With HSE06 on r2SCAN geometries, we obtain for F-43m InSb containing 4.5×10²⁰ cm⁻³ of Sn_Sb defects (3.12% of Sb sites) (periodic array of neutral dopants, at the undoped r2SCAN+rVV10 lattice, no spin-orbit coupling) (remark: not checked against measurements) a Fermi level below the valence band edge (undoped host with as many holes in jellium) of 0.205 eV.
With BEEF-vdW on rev-vdW-DF2 geometries, we obtain for an ordered monolayer of the alcohol C8H18O (R-OH → RO* + H*, R = octyl, H* on a surface anion) on bare tetragonal SrTiO3(001), SrO-ended (3.3 molecules per nm², 1 per cell) (remark: this kind of calculation missed its lab check; such changes were mostly too negative) a change in work function on coating (the step in the vacuum level, with no band bending) of 1.43 eV.
Calculations on the Co_La defect in A-lanthanum oxide (net spin 6 μB at charge +2 and 5 μB at charge +1) with HISS + one-dimensional multiphonon theory with HSE06 coupling (remark: the same atoms are lower as another defect; the spin is unsure; a lower electronic state was found; the host also self-traps holes; such values missed their lab check badly, and real capture can be far faster) yield a direct multiphonon capture cross-section at 300 K (hole capture at charge +1) of 1.1e-16 cm².
With r2SCAN+rVV10, we obtain for 5-atom Bi cluster on clean Ge(100), p(2×2) asymmetric-dimer reconstruction (lowest form found, unreacted with the surface) (remark: this method missed its lab check) a binding energy per atom against free atoms (positive if bound) of 2.84 eV and an energy to split into adsorbed clusters of 3 and 2 atoms of -0.09 eV.
Calculations on the reaction Al(CH3CH(CH2)CH3)2* + ZrCp2Cl2* → Al(CH3CH(CH2)CH3)2Cl* + ZrCp2Cl* on Al-terminated D023-ZrAl3(110) with rev-vdW-DF2 yield a Zr-Cl distance in the transition state (breaking bond) of 3.12 Å, a Al-Cl distance in the transition state (forming bond) of 2.59 Å, a magnitude of the transition state's imaginary frequency (rigid slab) of 85 cm-1, a net Bader charge on the adsorbate in the transition state of -1.02 e and a zero-point correction to the forward barrier of 0.02 eV.
Calculations on a surface Si atom (bonded to 3 N, and to N of the adsorbate; 0.2 Å below the adsorbate-free surface's top heavy atom; one of 2 alike) beside reacted SiH(NMe2)3 (split into C6H18N3Si (on N and Si) and H (on N)) on bare β-Si3N4(0001) (coverage 0.67 per nm²) with r2SCAN ΔSCF on r2SCAN+rVV10 geometries (remark: its lab check passed, but had no case like this; the surface is metastable, as it has a lower form; other products may be lower) yield a core-level Si 2p3/2 binding energy (from the vacuum level of the adsorbate-free surface, calibrated to one measured line) of 107.54 eV, a core-level Si 2p3/2 binding-energy shift (relative to the substrate's own line) of 0.73 eV, an initial-state part of the Si 2p3/2 shift (relative to the substrate's own line) of 0.76 eV and a final-state (screening) part of the Si 2p3/2 shift (relative to the substrate's own line) of -0.03 eV.
Calculations on gaseous Rh(dmae)2 (name: bis(2-dimethylaminoethoxo)rhodium) with binary-encounter-Bethe (BEB) theory on G0W0 levels//ωB97X-D3(BJ) (remark: not checked against measurements) yield an electron-impact ionization rate coefficient (Maxwellian electrons, kT = 2 eV) of 2.3e-15 m³/s, an electron-impact ionization rate coefficient (Maxwellian electrons, kT = 3 eV) of 1.3e-14 m³/s, an electron-impact ionization rate coefficient (Maxwellian electrons, kT = 5 eV) of 6.7e-14 m³/s and an electron-impact ionization rate coefficient (Maxwellian electrons, kT = 10 eV) of 3e-13 m³/s.
Calculations on the reaction Ru(hfac)2(CO)2* → Ru(hfac)(CO)2* + hfac* on Ru(0001) precovered with 5.0 O per nm² (1.59 nm² cell, hfac: hexafluoroacetylacetonate) with rev-vdW-DF2 (remark: this method missed its lab check on clean surfaces' barriers; the barrier may be too high, as the path starts above the reactants' lowest state; DFT didn't follow the whole path) yield an activation barrier from the adsorbed reactant of 1.07 eV.
Calculations on a single Sc dopant replacing a host atom 4.6 Å under the W(100) surface with BEEF-vdW on rescaled rev-vdW-DF2 geometries (remark: the same calculation in rev-vdW-DF2 missed its lab check on pure metals) yield a substitution energy (Sc taken from solid Sc, W returned to solid W) of 0.68 eV.
Calculations on an O vacancy (charge 0; 4.8 Å into the amorphous HfO2 from the SiO2/HfO2 interface nearest the channel's upper face; nearest its centre are Hf at 1.9 Å, Hf at 2.1 Å and O at 2.5 Å) in a stack of HfO2/SiO2 on a (110)-oriented silicon substrate with PBEsol on HSE06 geometries (remark: atoms' shifts narrowly missed their lab check; one small model of the interface) yield an initial-state O 1s binding-energy shift caused by the defect (one atom 2.8 Å from the defect's centre, the higher in value of 2 sorts there) of 0.08 eV, an initial-state O 1s binding-energy shift caused by the defect (one atom 3.0 Å from the defect's centre, the lower in value of 2 sorts there) of 0.01 eV, an initial-state O 1s binding-energy shift caused by the defect (mean over 2 atoms 3.0 Å from the defect's centre, the higher in value of 2 sorts there) of 0.15 eV, an initial-state O 1s binding-energy shift caused by the defect (mean over 2 atoms 3.1 Å from the defect's centre) of -0.01 eV, an initial-state Hf 4f binding-energy shift caused by the defect (mean over 2 atoms 3.3 Å from the defect's centre) of 0.01 eV and an initial-state O 1s binding-energy shift caused by the defect (one atom 3.3 Å from the defect's centre) of 0.14 eV.
With optB86b-vdW on r2SCAN geometries, we obtain for substitutional Bi on the Al site in vanadium aluminum carbide (#194) (remark: not checked against measurements; may not be converged with the cell's size) a solution energy (against bulk Bi and bulk Al) of 1.72 eV.
Calculations on dissolved Cr in RuAl (Pm-3m) (rich limits set by the pure elements or spontaneous vacancies, ignoring other compounds) with PBEsol on r2SCAN geometries (remark: the same calculation in r2SCAN missed its lab check; this route is in doubt) yield an equilibrium activation energy of diffusion by Ru vacancies, from its most stable site (Ru-rich) of 5.16 eV, an equilibrium activation energy of diffusion by Al vacancies, from its most stable site (Ru-rich) of 6.06 eV, an equilibrium activation energy of diffusion by Ru vacancies, from its most stable site (Al-rich) of 2.75 eV and an equilibrium activation energy of diffusion by Al vacancies, from its most stable site (Al-rich) of 8.66 eV.
Calculations on Fe on Ga's site next to Zn on Ga's site in β-Ga2O3 (C2/m) (charge 0, spin 2, on the Ga site with 4 O at a mean 1.84 Å and the Ga site with 6 O at a mean 2.00 Å, about C1 symmetry, nucleus: O with 1 Fe at 1.75 Å, 1 Zn at 2.03 Å and 1 Ga at 2.05 Å, 1.75 Å from the atom with the most spin) with DD-PBE0 on HSE06 geometries yield an isotropic ¹⁷O hyperfine coupling a of -7.33 MHz, an axial ¹⁷O hyperfine coupling b (A∥ = a + 2b) of 9.63 MHz, a quadrupole coupling eQVzz/h of ¹⁷O of -7.33 MHz and a net spin on the atom (in its Voronoi cell) of 0.026 electrons.
Calculations on As on Zn's site in zinc-blende ZnSe (F-43m) (charge +1, no free-carrier scattering, 1e20 defects/cm³) with HSE06 (partly with r2SCAN force constants) + T-matrix and Boltzmann transport (remark: the same calculation in r2SCAN missed its lab check on dopants that give free carriers; from a small supercell, whose images affect the defect strongly) yield a lattice thermal conductivity at 300 K (with only the defect's mass change) of 17.4 W/(m K).
With ωB97M-V/SMD//B3LYP-D4, we obtain for hydrolytic cleavage of the silicon–oxygen bond of the SiO2 model compound Si(OSiH3)(OH)2-OSiH3 by H3O⁺ in aqueous acid (4 further explicit waters, etchant at 1 mol/L, associative path) (remark: this method missed its lab check; probably too high, as the hydronium must stay beside the bond) a Gibbs energy of the reactant complex relative to the separated reactants (25 °C) of 24.0 kJ/mol, a Gibbs energy of the first intermediate relative to the separated reactants (adduct, 25 °C) of 72.2 kJ/mol, a Gibbs energy of the second intermediate relative to the separated reactants (adduct, 25 °C) of 77.2 kJ/mol, a Gibbs energy of the third intermediate relative to the separated reactants (adduct, 25 °C) of 83.5 kJ/mol and a Gibbs energy of the product complex relative to the separated reactants (25 °C) of 46.1 kJ/mol.
Calculations on Al(hfac)I2 adsorbed on Al/Cu-terminated η2-CuAl(001) (axes b < c < a) (hfac: hexafluoroacetylacetonate) with rev-vdW-DF2 (remark: this method missed its lab check) yield an adsorption energy (negative if bound) of -2.95 eV and a formation energy (against Al(s), HI(g), H2O(g), CH4(g), HF(g) and H2(g)) of 3.16 eV.